DFT results

Formula	Space group	Functional	Remark	Result
NbRu4Ge3	Pmmm	PET-MAD-S 1.6 (machine-learned potential)	-	shear modulus (Hill average) 74.66 GPa; Young's modulus (Hill average) 198.7 GPa; Poisson's ratio (Hill average) 0.331; longitudinal speed of sound in a polycrystal 5.326 km/s; transverse speed of sound in a polycrystal 2.678 km/s; elastic Debye temperature 368.7 K
RbSeO4F	P-1, triclinic	SevenNet-l3i5 (machine-learned potential)	-	shear modulus (Hill average) 4.75 GPa; Young's modulus (Hill average) 12.26 GPa; Poisson's ratio (Hill average) 0.291; longitudinal speed of sound in a polycrystal 2.255 km/s; transverse speed of sound in a polycrystal 1.225 km/s; elastic Debye temperature 153.7 K
MgCoTi2	F-43m, cubic	PET-OMat-S (machine-learned potential)	-	shear modulus (Hill average) 25.41 GPa; Young's modulus (Hill average) 70.40 GPa; elastic constant C11 130.5 GPa; elastic constant C12 88.02 GPa; elastic constant C44 28.65 GPa; Poisson's ratio (Hill average) 0.385
Zn4CuAg	C2/m, monoclinic	PET-OMAD-S (machine-learned potential)	doubtful: it relaxed to a cell whose proportions differ from the given one's by over 8%	shear modulus (Hill average) 30.52 GPa; Young's modulus (Hill average) 83.69 GPa; Poisson's ratio (Hill average) 0.371; longitudinal speed of sound in a polycrystal 4.131 km/s; transverse speed of sound in a polycrystal 1.870 km/s; elastic Debye temperature 262.2 K